{"formula": "tetragonal KInTi2O6", "sg": "I-42m", "case": "at p = 4 GPa", "xc": "PET-MAD-S 1.6 (machine-learned potential)", "atomic volume [A^3/atom]": 11}
{"formula": "hexagonal perovskite CsMgCl3", "xc": "PET-OMat-S (machine-learned potential)", "atomic volume [A^3/atom]": 30}